{"formula": "SnBeAsP", "sg": "Cc, no. 9", "case": "temperature: 300", "xc": "Boltzmann equation in PET-MAD, on a structure that the potential relaxed and DFT didn't", "κ_C/(κ_P + κ_C) at 300 K (phonon BTE, ML potential) [%]": 0.00, "four-phonon scattering rate normalized to the total rate for heat-carrying phonons at 300 K (BTE with MLP force constants) [%]": 6.0, "MLIP-BTE mean free path Λ_50 at 50% thermal conductivity accumulation at 300 K [nm]": 475.8, "300 K lattice thermal conductivity (LTC) along a from the Peierls–Boltzmann equation using a machine-learned potential [W m⁻¹ K⁻¹]": 27.17, "MLIP-based phonon thermal conductivity in the b direction at 300 K from Boltzmann transport theory [W m⁻¹ K⁻¹]": 28.86, "κ_L along c at 300 K (MLIP-BTE) [W m⁻¹ K⁻¹]": 30.32}
{"formula": "Al2BeSiN4", "sg": "Pc, no. 7", "case": "temperature: 300", "xc": "Boltzmann equation in PET-MAD, on a structure that the potential relaxed and DFT didn't", "κ_C/(κ_P + κ_C) at 300 K (phonon BTE, ML potential) [%]": 0.19, "four-phonon scattering rate normalized to the total rate for heat-carrying phonons at 300 K (BTE with MLP force constants) [%]": 1.4, "MLIP-BTE mean free path Λ_50 at 50% thermal conductivity accumulation at 300 K [nm]": 219.8, "300 K lattice thermal conductivity (LTC) along a from the Peierls–Boltzmann equation using a machine-learned potential [W m⁻¹ K⁻¹]": 115.43, "MLIP-based phonon thermal conductivity in the b direction at 300 K from Boltzmann transport theory [W m⁻¹ K⁻¹]": 99.67, "κ_L along c at 300 K (MLIP-BTE) [W m⁻¹ K⁻¹]": 106.04}
{"formula": "GePN3", "sg": "P21, no. 4", "case": "temperature: 300", "xc": "Boltzmann equation in PET-MAD, on a structure that the potential relaxed and DFT didn't", "κ_C/(κ_P + κ_C) at 300 K (phonon BTE, ML potential) [%]": 0.15, "four-phonon scattering rate normalized to the total rate for heat-carrying phonons at 300 K (BTE with MLP force constants) [%]": 3.9, "MLIP-BTE mean free path Λ_50 at 50% thermal conductivity accumulation at 300 K [nm]": 261.7, "300 K lattice thermal conductivity (LTC) along a from the Peierls–Boltzmann equation using a machine-learned potential [W m⁻¹ K⁻¹]": 51.85, "MLIP-based phonon thermal conductivity in the b direction at 300 K from Boltzmann transport theory [W m⁻¹ K⁻¹]": 54.40, "κ_L along c at 300 K (MLIP-BTE) [W m⁻¹ K⁻¹]": 44.50}
{"formula": "CdZn3S4", "sg": "I-42m", "case": "temperature: 300", "xc": "Boltzmann equation in PET-MAD, on a structure that the potential relaxed and DFT didn't", "κ_C/(κ_P + κ_C) at 300 K (phonon BTE, ML potential) [%]": 1.09, "four-phonon scattering rate normalized to the total rate for heat-carrying phonons at 300 K (BTE with MLP force constants) [%]": 16.9, "MLIP-BTE mean free path Λ_50 at 50% thermal conductivity accumulation at 300 K [nm]": 197.8, "300 K lattice thermal conductivity (LTC) along a from the Peierls–Boltzmann equation using a machine-learned potential [W m⁻¹ K⁻¹]": 12.93, "MLIP-based phonon thermal conductivity in the b direction at 300 K from Boltzmann transport theory [W m⁻¹ K⁻¹]": 12.93, "κ_L along c at 300 K (MLIP-BTE) [W m⁻¹ K⁻¹]": 11.13}
{"formula": "orthorhombic arsenic(V) oxide", "case": "temperature: 300", "xc": "Boltzmann equation in PET-MAD, on a structure that the potential relaxed and DFT didn't", "κ_C/(κ_P + κ_C) at 300 K (phonon BTE, ML potential) [%]": 6.89, "four-phonon scattering rate normalized to the total rate for heat-carrying phonons at 300 K (BTE with MLP force constants) [%]": 12.2, "MLIP-BTE mean free path Λ_50 at 50% thermal conductivity accumulation at 300 K [nm]": 24.9, "300 K lattice thermal conductivity (LTC) along a from the Peierls–Boltzmann equation using a machine-learned potential [W m⁻¹ K⁻¹]": 11.92, "MLIP-based phonon thermal conductivity in the b direction at 300 K from Boltzmann transport theory [W m⁻¹ K⁻¹]": 2.63, "κ_L along c at 300 K (MLIP-BTE) [W m⁻¹ K⁻¹]": 3.49}
{"formula": "TaSbO5", "sg": "C2/c, no. 15", "case": "temperature: 300", "xc": "Boltzmann equation in PET-MAD, on a structure that the potential relaxed and DFT didn't", "κ_C/(κ_P + κ_C) at 300 K (phonon BTE, ML potential) [%]": 14.00, "four-phonon scattering rate normalized to the total rate for heat-carrying phonons at 300 K (BTE with MLP force constants) [%]": 13.0, "MLIP-BTE mean free path Λ_50 at 50% thermal conductivity accumulation at 300 K [nm]": 17.3, "300 K lattice thermal conductivity (LTC) along a from the Peierls–Boltzmann equation using a machine-learned potential [W m⁻¹ K⁻¹]": 9.54, "MLIP-based phonon thermal conductivity in the b direction at 300 K from Boltzmann transport theory [W m⁻¹ K⁻¹]": 3.38, "κ_L along c at 300 K (MLIP-BTE) [W m⁻¹ K⁻¹]": 2.09}
{"formula": "Al5Sc3O12", "sg": "Ia-3d, no. 230", "case": "temperature: 300", "xc": "Boltzmann equation in PET-MAD, on a structure that the potential relaxed and DFT didn't", "κ_C/(κ_P + κ_C) at 300 K (phonon BTE, ML potential) [%]": 27.00, "four-phonon scattering rate normalized to the total rate for heat-carrying phonons at 300 K (BTE with MLP force constants) [%]": 6.0, "MLIP-BTE mean free path Λ_50 at 50% thermal conductivity accumulation at 300 K [nm]": 41.2, "300 K lattice thermal conductivity (LTC) along a from the Peierls–Boltzmann equation using a machine-learned potential [W m⁻¹ K⁻¹]": 6.03, "MLIP-based phonon thermal conductivity in the b direction at 300 K from Boltzmann transport theory [W m⁻¹ K⁻¹]": 6.03, "κ_L along c at 300 K (MLIP-BTE) [W m⁻¹ K⁻¹]": 6.03}
{"formula": "NiV2O5", "sg": "Cmcm", "case": "temperature: 300", "xc": "Boltzmann equation in PET-OMat, on a structure that the potential relaxed and DFT didn't", "κ_C/(κ_P + κ_C) at 300 K (phonon BTE, ML potential) [%]": 10.90, "four-phonon scattering rate normalized to the total rate for heat-carrying phonons at 300 K (BTE with MLP force constants) [%]": 17.4, "MLIP-BTE mean free path Λ_50 at 50% thermal conductivity accumulation at 300 K [nm]": 10.7, "300 K lattice thermal conductivity (LTC) along a from the Peierls–Boltzmann equation using a machine-learned potential [W m⁻¹ K⁻¹]": 5.04, "MLIP-based phonon thermal conductivity in the b direction at 300 K from Boltzmann transport theory [W m⁻¹ K⁻¹]": 2.19, "κ_L along c at 300 K (MLIP-BTE) [W m⁻¹ K⁻¹]": 3.86}
{"formula": "MoLuO4", "sg": "P-1, no. 2", "case": "temperature: 300", "xc": "Boltzmann equation in PET-MAD, on a structure that the potential relaxed and DFT didn't", "κ_C/(κ_P + κ_C) at 300 K (phonon BTE, ML potential) [%]": 2.94, "four-phonon scattering rate normalized to the total rate for heat-carrying phonons at 300 K (BTE with MLP force constants) [%]": 3.4, "MLIP-BTE mean free path Λ_50 at 50% thermal conductivity accumulation at 300 K [nm]": 39.1, "300 K lattice thermal conductivity (LTC) along a from the Peierls–Boltzmann equation using a machine-learned potential [W m⁻¹ K⁻¹]": 7.55, "MLIP-based phonon thermal conductivity in the b direction at 300 K from Boltzmann transport theory [W m⁻¹ K⁻¹]": 7.87, "κ_L along c at 300 K (MLIP-BTE) [W m⁻¹ K⁻¹]": 5.59}
{"formula": "SnFeAg2S4", "sg": "I-42m, no. 121", "case": "temperature: 300", "xc": "Boltzmann equation in PET-OMat, on a structure that the potential relaxed and DFT didn't", "κ_C/(κ_P + κ_C) at 300 K (phonon BTE, ML potential) [%]": 8.23, "four-phonon scattering rate normalized to the total rate for heat-carrying phonons at 300 K (BTE with MLP force constants) [%]": 28.9, "MLIP-BTE mean free path Λ_50 at 50% thermal conductivity accumulation at 300 K [nm]": 39.5, "300 K lattice thermal conductivity (LTC) along a from the Peierls–Boltzmann equation using a machine-learned potential [W m⁻¹ K⁻¹]": 1.67, "MLIP-based phonon thermal conductivity in the b direction at 300 K from Boltzmann transport theory [W m⁻¹ K⁻¹]": 1.67, "κ_L along c at 300 K (MLIP-BTE) [W m⁻¹ K⁻¹]": 1.27}
{"formula": "PtCd6O8", "sg": "Fm-3m, no. 225", "case": "temperature: 300", "xc": "Boltzmann equation in PET-MAD, on a structure that the potential relaxed and DFT didn't", "κ_C/(κ_P + κ_C) at 300 K (phonon BTE, ML potential) [%]": 6.82, "four-phonon scattering rate normalized to the total rate for heat-carrying phonons at 300 K (BTE with MLP force constants) [%]": 7.2, "MLIP-BTE mean free path Λ_50 at 50% thermal conductivity accumulation at 300 K [nm]": 60.3, "300 K lattice thermal conductivity (LTC) along a from the Peierls–Boltzmann equation using a machine-learned potential [W m⁻¹ K⁻¹]": 5.73, "MLIP-based phonon thermal conductivity in the b direction at 300 K from Boltzmann transport theory [W m⁻¹ K⁻¹]": 5.73, "κ_L along c at 300 K (MLIP-BTE) [W m⁻¹ K⁻¹]": 5.73}
{"formula": "double perovskite barium indium niobate", "case": "temperature: 300", "xc": "Boltzmann equation in PET-MAD, on a structure that the potential relaxed and DFT didn't", "κ_C/(κ_P + κ_C) at 300 K (phonon BTE, ML potential) [%]": 5.99, "four-phonon scattering rate normalized to the total rate for heat-carrying phonons at 300 K (BTE with MLP force constants) [%]": 12.0, "MLIP-BTE mean free path Λ_50 at 50% thermal conductivity accumulation at 300 K [nm]": 10.1, "300 K lattice thermal conductivity (LTC) along a from the Peierls–Boltzmann equation using a machine-learned potential [W m⁻¹ K⁻¹]": 6.32, "MLIP-based phonon thermal conductivity in the b direction at 300 K from Boltzmann transport theory [W m⁻¹ K⁻¹]": 6.32, "κ_L along c at 300 K (MLIP-BTE) [W m⁻¹ K⁻¹]": 6.32}